DFT results

With r2SCAN+rVV10, we obtain for Cs2AgNbSe4 in Fddd (at 300 K) a lattice thermal conductivity (a) of 0.76 W/(m K), a lattice thermal conductivity (b) of 0.38 W/(m K) and a lattice thermal conductivity (c) of 0.30 W/(m K).

Calculations on monoclinic Mn2Pd3O8 in C2/m, monoclinic (at a temperature of 600 K) with r2SCAN+U yield a lattice thermal conductivity (a) of 4.9 W/(m K), a lattice thermal conductivity (b) of 8.9 W/(m K) and a lattice thermal conductivity (c) of 9.7 W/(m K).

Calculations on Ho3Au3Sb4 in I-43d (at 600 K) with r2SCAN yield a lattice thermal conductivity of 0.67 W/(m K), an isotopically pure lattice thermal conductivity of 0.68 W/(m K), a lattice thermal conductivity in 100 nm grains of 0.53 W/(m K), a lattice thermal diffusivity of 0.39 mm²/s, an isochoric heat capacity of 1.72 MJ/(m³ K) and a heat capacity weighted anharmonic linewidth percent of frequency of 3.7.

Calculations on Ba8Zr3Sb4O24 in I4/mmm (at 600 K) with r2SCAN yield a lattice thermal conductivity of 2.3 W/(m K), an isotopically pure lattice thermal conductivity of 2.3 W/(m K), a lattice thermal conductivity in 100 nm grains of 1.9 W/(m K), a lattice thermal diffusivity of 0.85 mm²/s, an isochoric heat capacity of 2.66 MJ/(m³ K) and a heat capacity weighted anharmonic linewidth percent of frequency of 4.3.

With r2SCAN, we obtain for InP3O9 in Cc (at 300 K) a lattice thermal conductivity of 1.6 W/(m K), an isotopically pure lattice thermal conductivity of 1.6 W/(m K), a lattice thermal conductivity in 100 nm grains of 1.3 W/(m K), a lattice thermal diffusivity of 0.82 mm²/s, an isochoric heat capacity of 1.95 MJ/(m³ K) and a heat capacity weighted anharmonic linewidth percent of frequency of 3.2.

Calculations on Ca2InOsO6 in P21/c (at 300 K) with r2SCAN yield a lattice thermal conductivity of 5.5 W/(m K), an isotopically pure lattice thermal conductivity of 5.5 W/(m K), a lattice thermal conductivity in 100 nm grains of 3.8 W/(m K), a lattice thermal diffusivity of 2.0 mm²/s, an isochoric heat capacity of 2.69 MJ/(m³ K) and a heat capacity weighted anharmonic linewidth percent of frequency of 2.3.

With r2SCAN, we obtain for double perovskite NaLa2IrO6 (at a temperature of 600 K) a lattice thermal conductivity (a) of 1.6 W/(m K), a lattice thermal conductivity (b) of 1.7 W/(m K) and a lattice thermal conductivity (c) of 1.7 W/(m K).

With r2SCAN, we obtain for Ca2TaN3 in Cmc21 (at 600 K) a lattice thermal conductivity of 7.1 W/(m K), an isotopically pure lattice thermal conductivity of 7.1 W/(m K), a lattice thermal conductivity in 100 nm grains of 4.7 W/(m K), a lattice thermal diffusivity of 3.0 mm²/s, an isochoric heat capacity of 2.36 MJ/(m³ K) and a heat capacity weighted anharmonic linewidth percent of frequency of 2.8.

Calculations on orthorhombic BiScO4 in Cmmm, orthorhombic (at a temperature of 300 K) with r2SCAN yield a lattice thermal conductivity (a) of 21 W/(m K), a lattice thermal conductivity (b) of 15 W/(m K) and a lattice thermal conductivity (c) of 32 W/(m K).

Calculations on tetragonal Ca3Al2O6 in I4/mmm, tetragonal (at a temperature of 300 K) with r2SCAN yield a lattice thermal conductivity (a) of 8.4 W/(m K), a lattice thermal conductivity (b) of 8.4 W/(m K) and a lattice thermal conductivity (c) of 4.6 W/(m K).

With r2SCAN+rVV10, we obtain for tetragonal Ag2CuTaTe4 in P-42m, tetragonal (at a temperature of 600 K) a lattice thermal conductivity of 1.3 W/(m K), an isotopically pure lattice thermal conductivity of 1.3 W/(m K), a lattice thermal conductivity in 100 nm grains of 0.78 W/(m K), a lattice thermal diffusivity of 0.91 mm²/s, an isochoric heat capacity of 1.38 MJ/(m³ K) and a heat capacity weighted anharmonic linewidth percent of frequency of 5.0.

With r2SCAN+U, we obtain for monoclinic YTiO3 in Cc, monoclinic (at a temperature of 300 K) a lattice thermal conductivity (a) of 4.6 W/(m K), a lattice thermal conductivity (b) of 4.1 W/(m K) and a lattice thermal conductivity (c) of 6.6 W/(m K).